r2SCAN run on diffusion of the Ni vacancy along the Σ5 (310)[001] symmetric tilt grain boundary in fluorite NiSi2 (remark: not checked against measurements) finished: ΔEm ([001]) = 1.74 eV, ΔEm ([1-30]) = 2.83 eV, lowest-direction migration energy relative to bulk = -0.49 eV, migration barrier in the easiest direction minus the bulk's, plus the segregation energy = -1.63 eV
PBEsol on r2SCAN geometries run on Ta4N3 (I4/mmm), W migration by the interstitial mechanism, vacancy-ordered rock-salt structure (remark: not checked against measurements) finished: barrier to migration parallel to the (001) plane = 2.58 eV, 3D migration barrier = 3.06 eV, dissolution energy of W at the rate-limiting saddle point (reference: bulk tungsten) = 11.57 eV
r2SCAN run on niobium disilicide (No. 180), vacancy-mediated migration of Ga, occupying the Si lattice site, associated with a missing Si atom (remark: not checked against measurements; activation energies built on it missed their lab check) finished: barrier to migration parallel to the (001) plane = 0.74 eV, upper bound on the barrier to 3D long-range migration, Em = 0.91 eV, highest transition-state energy among the impurity hops, referenced to the ground-state impurity–vacancy complex = 0.61 eV
r2SCAN run on diffusion of the interstitial Cu along the Σ5 (001) twist grain boundary in rock-salt TiN (remark: not checked against measurements) finished: ΔEm ([310]) = 5.27 eV, ΔEm ([-130]) = 5.27 eV, lowest-direction migration energy relative to bulk = 4.06 eV, migration barrier in the easiest direction minus the bulk's, plus the segregation energy = -3.21 eV
r2SCAN run on trimolybdenum silicide (No. 223), vacancy-mediated migration of Zr, occupying the Mo lattice site, associated with a missing Mo atom (remark: not checked against measurements; activation energies built on it missed their lab check) finished: 3D migration barrier = 3.73 eV, highest transition-state energy among the impurity hops, referenced to the ground-state impurity–vacancy complex = 3.60 eV
PBEsol run on zincblende zinc sulfide (No. 216), Al interstitial migration, path: the lowest for long-range travel, charge +1 (remark: not checked against measurements) finished: diffusion energy barrier = 0.77 eV
RPBE on r2SCAN geometries run on Ni2Al3 (No. 164), vacancy-mediated migration of Ir, occupying the Al lattice site, associated with a missing Al atom (remark: not checked against measurements; activation energies built on it missed their lab check) finished: barrier to migration parallel to the (001) plane = 1.40 eV, upper bound on the barrier to 3D long-range migration, Em = 1.64 eV, highest transition-state energy among the impurity hops, referenced to the ground-state impurity–vacancy complex = 1.40 eV
PBEsol run on diffusion of the pair of substitutional Cl and a vacancy on Ir sites along the Σ5 (310)[001] symmetric tilt grain boundary in CsCl-type IrAl (remark: not checked against measurements; a lower path may exist) finished: ΔEm ([001]) = 2.60 eV
RPBE on r2SCAN geometries run on TaN (P-62m), Au migration by the interstitial mechanism (remark: not checked against measurements) finished: migration barrier Em (∥ [001]) = 3.12 eV, upper bound on the barrier to 3D long-range migration, Em = 3.40 eV, relative energy of the true interstitial configuration, referenced to the most stable configuration with the atom on a host site = 0.66 eV, direct interstitial hopping barrier (no intermediate substitutional configuration) = 2.73 eV
RPBE run on diffusion of the pair of substitutional S and a vacancy on Al sites along the (211) twin boundary in θ-CuAl2 (remark: not checked against measurements; a lower path may exist) finished: ΔEm ([01-1]) = 0.71 eV, migration barrier in the plane, perpendicular to [01-1] = 0.71 eV, lowest-direction migration energy relative to bulk = -0.09 eV, migration barrier in the easiest direction minus the bulk's, plus the segregation energy = -0.60 eV
PBEsol run on CaF2 (Fm-3m), Ag migration by the interstitial mechanism, path: the lowest for long-range travel, charge 0 (remark: not checked against measurements) finished: diffusion energy barrier = 1.00 eV, pressure derivative of the migration barrier, dE_m/dP = 0.5 Å3
r2SCAN run on OsAl (No. 221), vacancy-mediated migration of Y, occupying the Al lattice site, associated with a missing Al atom (remark: not checked against measurements; an upper bound; activation energies built on it missed their lab check) finished: 3D migration barrier = 4.49 eV, highest transition-state energy among the impurity hops, referenced to the ground-state impurity–vacancy complex = 3.35 eV
optB86b-vdW on r2SCAN geometries run on Ru2Al3 (No. 139), vacancy-mediated migration of Bi, occupying the Al lattice site, associated with a missing Al atom (remark: not checked against measurements; an upper bound; activation energies built on it missed their lab check) finished: barrier to migration parallel to the (001) plane = 1.76 eV, upper bound on the barrier to 3D long-range migration, Em = 3.88 eV, highest transition-state energy among the impurity hops, referenced to the ground-state impurity–vacancy complex = 0.93 eV
optB86b-vdW on r2SCAN geometries run on niobium nitride (No. 187), Cd interstitial migration (remark: not checked against measurements; a lower, disordered structure isn't counted) finished: barrier to migration parallel to the (001) plane = 1.93 eV, 3D migration barrier = 2.58 eV, dissolution energy of Cd at the rate-limiting saddle point (reference: bulk cadmium) = 15.67 eV, relative energy of the true interstitial configuration, referenced to the most stable configuration with the atom on a host site = 0.98 eV, direct interstitial hopping barrier (no intermediate substitutional configuration) = 1.60 eV
PBEsol on r2SCAN geometries run on ruthenium monosilicide (No. 221), vacancy-mediated migration of Ge, occupying the Si lattice site, associated with a missing Si atom (remark: not checked against measurements; activation energies built on it missed their lab check) finished: 3D migration barrier = 1.96 eV, highest transition-state energy among the impurity hops, referenced to the ground-state impurity–vacancy complex = 1.89 eV
PBEsol on r2SCAN geometries run on rhodium silicide (No. 62), vacancy-mediated migration of Cu, at a Si lattice site with a paired Si vacancy, cell axes ordered b < a < c (remark: not checked against measurements; activation energies built on it missed their lab check) finished: migration barrier Em (∥ [010]) = 0.49 eV, upper bound on the barrier to 3D long-range migration, Em = 1.76 eV, highest transition-state energy among the impurity hops, referenced to the ground-state impurity–vacancy complex = 0.39 eV
r2SCAN run on ScAl (No. 221), vacancy-mediated migration of Hf, occupying the Sc lattice site, associated with a missing Sc atom (remark: not checked against measurements; the whole cell distorts, so it may depend on the cell's size; activation energies built on it missed their lab check) finished: 3D migration barrier = 1.72 eV, highest transition-state energy among the impurity hops, referenced to the ground-state impurity–vacancy complex = 1.72 eV
RPBE run on silicon adatom on the mixed silicon–tungsten-terminated (103) face of WSi2 in the C11b structure, non-reconstructed surface (remark: the same calculation in r2SCAN missed its lab check on pure metals' adatoms; this ideal face wouldn't be stable in equilibrium) finished: migration energy Em for motion along [010] = 0.35 eV, Em along [010] (from the lowest metastable state on the path) = 0.08 eV, migration barrier across [010] = 0.83 eV, saddle-point energy for migration across [010] relative to the path's lowest metastable state = 0.74 eV
PBEsol run on grain-boundary diffusion of interstitial F along the Σ3 (112)[1-10] STGB of CsCl-type NiAl (remark: not checked against measurements) finished: ΔEm ([1-10]) = 0.76 eV, ΔEm ([11-1]) = 0.84 eV, lowest-direction migration energy relative to bulk = 0.52 eV, migration barrier in the easiest direction minus the bulk's, plus the segregation energy = -0.29 eV
optB86b-vdW on r2SCAN geometries run on hafnium diboride (No. 191), Ta interstitial migration (remark: not checked against measurements; a lower path may be missing) finished: barrier to migration parallel to the (001) plane = 1.73 eV, upper bound on the barrier to 3D long-range migration, Em = 2.29 eV, direct interstitial hopping barrier (no intermediate substitutional configuration) = 2.10 eV
HSE06 run on bixbyite scandium oxide, As interstitial migration, path: the lowest for long-range travel, charge -1 (remark: not checked against measurements) finished: diffusion energy barrier = 1.21 eV, pressure derivative of the migration barrier, dE_m/dP = 3.9 Å3, dE_m/dε for in-plane biaxial strain, (001) plane (ε > 0 in tension, min. over orientations) = -202 meV/%, rate of change of the diffusion barrier with equibiaxial tensile strain in the (001) plane, highest value over orientations = 31 meV/%, (∂Em/∂ε)_min over orientations, uniaxial stress along [110], tension positive = -111 meV/%, largest (most positive) strain coefficient of the migration energy among orientations, under uniaxial tension along [110] = 50 meV/%
optB86b-vdW on r2SCAN geometries run on molybdenum phosphide (No. 187), vacancy-mediated migration of In, occupying the P lattice site, associated with a missing P atom (remark: not checked against measurements; activation energies built on it missed their lab check) finished: barrier to migration parallel to the (001) plane = 1.91 eV, upper bound on the barrier to 3D long-range migration, Em = 4.39 eV, highest transition-state energy among the impurity hops, referenced to the ground-state impurity–vacancy complex = 1.91 eV
r2SCAN run on tantalum (No. 229), vacancy-mediated migration of K, occupying the Ta lattice site, associated with a missing Ta atom (remark: not checked against measurements) finished: 3D migration barrier = 1.49 eV, highest transition-state energy among the impurity hops, referenced to the ground-state impurity–vacancy complex = 1.49 eV
optB86b-vdW on r2SCAN geometries run on zirconium carbide (No. 225), vacancy-mediated migration of Ni, occupying the Zr lattice site, associated with a missing Zr atom (remark: not checked against measurements; a lower path may be missing; activation energies built on it missed their lab check) finished: 3D migration barrier = 4.42 eV, highest transition-state energy among the impurity hops, referenced to the ground-state impurity–vacancy complex = 3.43 eV
PBEsol on r2SCAN geometries run on NbC (Fm-3m), K migration by the vacancy mechanism, on Nb's site, paired with a vacancy of Nb (remark: not checked against measurements; the ideal crystal is unstable in this method; an upper bound; activation energies built on it missed their lab check) finished: 3D migration barrier = 4.49 eV, highest transition-state energy among the impurity hops, referenced to the ground-state impurity–vacancy complex = 3.78 eV
RPBE on r2SCAN geometries run on tungsten carbide (No. 187), vacancy-mediated migration of Cd, occupying the C lattice site, associated with a missing C atom (remark: not checked against measurements; an upper bound; activation energies built on it missed their lab check) finished: barrier to migration parallel to the (001) plane = 3.00 eV, upper bound on the barrier to 3D long-range migration, Em = 4.62 eV, highest transition-state energy among the impurity hops, referenced to the ground-state impurity–vacancy complex = 1.63 eV
optB86b-vdW on r2SCAN geometries run on molybdenum mononitride (No. 62), Nb interstitial migration, axes b < c < a (remark: not checked against measurements; the perfect host can distort, which makes this less sure) finished: migration barrier Em (∥ [010]) = 2.58 eV, 3D migration barrier = 2.67 eV, dissolution energy of Nb at the rate-limiting saddle point (reference: bulk niobium) = 9.45 eV, relative energy of the true interstitial configuration, referenced to the most stable configuration with the atom on a host site = 1.62 eV, direct interstitial hopping barrier (no intermediate substitutional configuration) = 1.85 eV
r2SCAN run on zirconium diboride (No. 191), Ir interstitial migration (remark: not checked against measurements) finished: barrier to migration parallel to the (001) plane = 3.72 eV, upper bound on the barrier to 3D long-range migration, Em = 4.20 eV, relative energy of the true interstitial configuration, referenced to the most stable configuration with the atom on a host site = 3.60 eV, direct interstitial hopping barrier (no intermediate substitutional configuration) = 0.52 eV
RPBE on r2SCAN geometries run on hafnium nitride (No. 225), vacancy-mediated migration of Os, occupying the N lattice site, associated with a missing N atom (remark: not checked against measurements; activation energies built on it missed their lab check) finished: 3D migration barrier = 2.90 eV, highest transition-state energy among the impurity hops, referenced to the ground-state impurity–vacancy complex = 2.10 eV